When the magnesium-vacancy pair (Mg_Ga–V_P) in GaP (charge +2, atom: Ga with 3 P at 2.29 to 2.30 Å, 2.9 Å from the defect) is calculated with r²SCAN, the Bader charge of Ga (ground state) is 0.73 e and the change in the Bader charge of Ga (from the perfect crystal) is -0.07 e. When Ga on Si's site in NiSi2 (space group Fm-3m) is calculated with r²SCAN, the Bader charge of Ga is 0.50 e, the magnetic moment of Ga is 0 μB, the relaxation volume is 0.8 Å³, the shortest Ga-Ni distance is 2.40 Å and the shortest Ga-Si distance is 2.69 Å. When the gallium-hafnium pair (Ga_Zr–Hf_Zr) in monoclinic ZrO2 (space group P21/c) (charge -1, atom: Ga with 6 O at 1.92 to 2.24 Å, part of the defect) is calculated with r²SCAN, the Bader charge of Ga (ground state) is 1.99 e. When a surface Ga atom (bonded to 3 O, and to C of the adsorbate; 0.1 Å above the adsorbate-free surface's top heavy atom) beside reacted GaEt3 (split into C4H10Ga (on O) and C2H5 (on Ga)) on bare β-Ga2O3(010) (coverage 0.73 per nm²) is calculated with r2SCAN on r2SCAN+rVV10 geometries (remark: the surface is metastable, as it has a lower form; other products may be lower), the Bader charge of Ga (ground state) is 1.67 e and the Bader charge of Ga (with the core hole, counting its charge) is 2.02 e. We ran r²SCAN on In on Ga's site next to O on N's site in wurtzite GaN (space group P63mc) (charge +1) and found that its Bader charge of Ga (mean over 3 atoms 2.5 Å from the defect's centre) is 1.65 e, its Bader charge of N (mean over 3 atoms 2.6 Å from the defect's centre) is -1.59 e, its Bader charge of N (one atom 3.0 Å from the defect's centre) is -1.61 e, its Bader charge of N (mean over 4 atoms 3.3 Å from the defect's centre) is -1.61 e, its Bader charge of N (mean over 2 atoms 3.8 Å from the defect's centre) is -1.61 e and its Bader charge of N (mean over 2 atoms 4.0 Å from the defect's centre) is -1.61 e. When gallium interstitial in amorphous Ru37Ta37N26 (inserted into the largest voids, then relaxed, average over sites) is calculated with r²SCAN (remark: a learned potential made the glass), the Bader charge of Ga (at rest) is -0.01 e, the Bader volume of Ga (at rest) is 14.4 Å³, the magnetic moment of Ga (at rest) is 0 μB and the distance from Ga to its nearest atom (at rest) is 2.29 Å. We ran r²SCAN on vacancy-mediated migration of gallium in NbB2 (space group P6/mmm) (substituting for Nb, as a complex with a vacant Nb site) and found that its Bader charge of Ga (at the transition state) is 0.68 e, its magnetic moment of Ga (at the transition state) is 0 μB, its relaxation volume (at the transition state) is 3.1 Å³, its shortest Ga-B distance (at the transition state) is 2.22 Å and its shortest Ga-Nb distance (at the transition state) is 2.46 Å. We ran r²SCAN on gallium at the titanium position (Ga_Ti) in AlTi2C (space group P63/mmc) and found that its Bader charge of Ga is 0.40 e, its magnetic moment of Ga is 0 μB, its relaxation volume is -1.2 Å³ and its shortest Ga-C distance is 2.20 Å.